Computed values

Calculations on the reaction O-H* + SiH3(NiPr2) → O-SiH3* + HNiPr2 (first ligand exchange) on dried amorphous SiO2, with strained, exposed Si and 1.4 free OH per nm² (in-plane supercell area of 1.45 nm²) with HSE06-D3(BJ)//r²SCAN+rVV10 with a CCSD(T) cluster correction (remark: r2SCAN+rVV10 missed its lab check on barriers; a more strongly bound state lies off this path; may bind too strongly, as part of the slab is held; one patch of a glass that a learned potential made; the gas binds more strongly elsewhere, from where a barrier would be higher) yield an activation energy Ea measured from the adsorbed state of 0.29 eV.